Simulation summary

At the ωB97M-V//ωB97X-D3(BJ) level, the gas-phase dissociative ionization e⁻ + AsMe2(NEt2) → AsMe(NEt2) + CH3⁺ + 2 e⁻ (remark: not checked against measurements) shows a thermochemical threshold energy at 0 K of 12.32 eV.
At the transition-state theory on r2SCAN+rVV10 level, a single Zn adatom at a densely packed step edge of Mo(110) (remark: this method missed its lab check on barriers; the slab's magnetism may be an artefact) shows a rate per path of hopping on the terrace (25 °C) of 6e+07 s⁻¹, a rate per path of hopping on the terrace (100 °C) of 4.8e+08 s⁻¹, a rate per path of hopping on the terrace (250 °C) of 5.1e+09 s⁻¹ and a rate per path of hopping on the terrace (400 °C) of 1.9e+10 s⁻¹.
According to harmonic transition-state theory on r2SCAN+rVV10//rev-vdW-DF2, the reaction CH3CCHC* → CH2CCHC* + H* on Si-terminated HfSi(210) (axes b < c < a) (remark: the same calculation in rev-vdW-DF2 missed its lab check on barriers) has a log10 of the forward rate constant in s⁻¹ (200 °C) of 4.0, a log10 of the forward rate constant in s⁻¹ (300 °C) of 5.6, a log10 of the forward rate constant in s⁻¹ (400 °C) of 6.7 and a log10 of the backward rate constant in s⁻¹ (300 °C, per site at unit coverages) of 7.9.
According to rev-vdW-DF2//r2SCAN+rVV10, the removal of one surface atom as GaH(g) on GaAs(110) surface carrying 5.9 adsorbed hydrogen atoms per nm², with no adsorbates beforehand (A = 1.35 nm² per surface cell) (remark: not checked against measurements; an upper bound) has a removal energy (at the easiest site found, with any ligands taken from the surface) of 3.05 eV.
According to DD-r2SCAN, the Zn$_{\mathrm{Si}}$-S$_{\mathrm{Si}}$ complex in silicon (Si) (energetically preferred configuration in each charge state) has a relaxation volume (charge +1, Fermi level at the valence band top) of 1.3 Å³, a relaxation volume (charge +1, Fermi level at the conduction band bottom) of -1.5 Å³, a slope of the formation energy with tensile biaxial strain in the (001) plane (charge +1, Fermi level at the valence band top, minimum over orientations) of -45 meV/%, a slope of the formation energy with tensile biaxial strain in the (001) plane (charge +1, Fermi level at the valence band top, maximum over orientations) of 8 meV/%, a slope of the formation energy with tensile strain under uniaxial stress along [110] (charge +1, Fermi level at the valence band top, minimum over orientations) of -34 meV/% and a slope of the formation energy with tensile strain under uniaxial stress along [110] (charge +1, Fermi level at the valence band top, maximum over orientations) of 31 meV/%.
At the rev-vdW-DF2//r2SCAN+rVV10 level, the etch step (*N)2(*NH)Si(CF3) + HF(g) + H2O(g) → (*N)2SiF(CF3) + *NH2 + H2O(g) (HF breaking the Si-N back bond (to *NH), with H2O as the proton's relay) on β-Si$_{3}$N$_{4}$(0001) slab capped with 6.0 NH$_{2}$/nm² and 6.0 NH/nm² (1.50 nm² slab model) (remark: not checked against measurements; a proton is already shared or passed in the adsorbed state) shows a co-adsorption energy of both molecules before reaction (negative if bound) of -1.40 eV.
According to r2SCAN+rVV10, a C atom (bonded to 3 H and Hf) of intact adsorbed Hf(MeCp)2Me(OMe) on amorphous SiO2 with 4.1 F per nm² (coverage 0.69 per nm²) (remark: one small patch, and a learned potential made the glass; the surface is metastable, as it has a lower form; partly dissociated, with a bond stretched by over 18%) has a bond length C-H of 1.09 Å, a bond length C-Hf of 2.27 Å and a height above the adsorbate-free surface's top heavy atom of 2.4 Å.
At the HISS level, an O vacancy near the interface of nitrided SiO2 on 4H-SiC(11-20) (4.6 Å into the amorphous SiO2 from interface 1, at a site bonded to 2 Si) (remark: one site in one model; the same calculation in HSE06 missed its lab check) shows a transition level above valence band of 4H-SiC (+2/0) of 0.29 eV.
At the PBEsol on rescaled r2SCAN geometries level, O bound to the Ta vacancy in Ta$_{4}$N$_{5}$ (I4/m, #87) (remark: not checked against measurements) shows a log10 of the vacancies per host atom needed to trap half of the O (100 °C) of -18.6, a log10 of the vacancies per host atom needed to trap half of the O (400 °C) of -10.5 and a log10 of the vacancies per host atom needed to trap half of the O (800 °C) of -6.8.
At the PBEsol (partly with r2SCAN force constants) + T-matrix and Boltzmann transport level, a Pt$_{\mathrm{Zn}}$ center in zinc(II) oxide (ZnO) (neutral, 2 unpaired electrons, off-centre Pt, 1×10²⁰ cm⁻³ defects) (remark: the same calculation in r2SCAN missed its lab check; leaves out scattering by the defect's spin or reorientation; the longest shear waves are probably too slow; sensitive to a small gap between the defect's levels) shows a mean phonon-defect scattering rate (0.5 THz) of 0.62 ns⁻¹ and a mean phonon-defect scattering rate (1 THz) of 180 ns⁻¹.
At the r2SCAN-D4//ωB97X-D3(BJ) level, the gas-phase dissociative ionization e⁻ + Y(iPr-fmd)3 → Y(iPr-fmd)2⁺ + iPr-fmd + 2 e⁻ (iPr-fmd: N,N'-diisopropylformamidinato) (remark: not checked against measurements) shows a thermochemical threshold energy at 0 K of 9.02 eV.
At the r2SCAN+rVV10 on rev-vdW-DF2 geometries level, an ordered monolayer of the phosphonic acid C6H7O3P (R-PO(OH)2 → RPO3H* + ½ H2, R = phenyl) on unmodified RuAl (110) surface (remark: this kind of calculation missed its lab check; r2SCAN+rVV10's magnetism here may be an artefact; at one density or more, a ring has leant over, and binds through its carbons) shows a packing density with the lowest energy per molecule (out of 3.19 and 3.99) of 3.19 molecules/nm².
At the HISS + transition-state theory with a kT/h prefactor level, a Ga DB backed by three N atoms near the interface of SiO$_{2}$ with the polar faces of Al$_{0.25}$Ga$_{0.75}$N (0.6 Å into the Al0.25Ga0.75N from interface 1, the metal face, (0001), of Al0.25Ga0.75N against SiO2, total charge 0, reaction: among the atoms of Ga-H + NH3, a step that breaks Ga-H, Ga-O and N-H and forms Al-N, Al-H, Ga-O and H-H) (remark: one path at one site in one model; a more direct path may be much lower; the H2 is bound to the site; not checked against measurements) shows a log10 of the zero-point-corrected forward rate per second (at 125 °C) of -12.0, a log10 of the zero-point-corrected forward rate per second (at 400 °C) of -1.6, a log10 of the zero-point-corrected reverse rate per second (at 125 °C) of 4.1 and a log10 of the zero-point-corrected reverse rate per second (at 400 °C) of 7.9.
At the LAK on r2SCAN geometries level, an O atom (bonded to 1 In and 2 Ga; 2.67 Å from the defect) at an O vacancy with one H 3.1 Å away (charge -1; as H on metal; the missing O was bonded to 2 Ga and 1 Zn; the metals nearest to the vacant site are In at 1.8 Å, Zn at 2.1 Å, Ga at 2.7 Å, In at 3.0 Å and Ga at 3.1 Å) in amorphous phase of In-Ga-Zn-O with 1:1:2 cation stoichiometry (remark: such values missed their lab check; a learned potential made the glass; it may ionize in a larger cell; metals trap two of the electrons, and in HSE06 such forms are almost never as stable as charge +1) shows a quadrupole coupling C_Q of ¹⁷O of 5.48 MHz.
According to r2SCAN+rVV10, Ir(111) + 11.8 H/nm² (adsorbed on the bare surface) (A = 0.76 nm² per surface cell) has a mean Bader charge after the modification (surface Ir bonded to 1 H of the added atoms) of 0.05 e and a mean length of the intact back bonds to Ir after the modification (surface Ir bonded to 1 H of the added atoms) of 2.710 Å.
According to RPBE//rev-vdW-DF2, SiH3N(CH3)2 adsorbed on Co/Si-terminated CoSi(100) precovered with 4.3 PF3 per nm² (1.17 nm² cell) (remark: the same calculation in rev-vdW-DF2 missed its lab check on clean surfaces; an adsorbed state may be short-lived) has an adsorption energy (negative if bound) of 0.06 eV.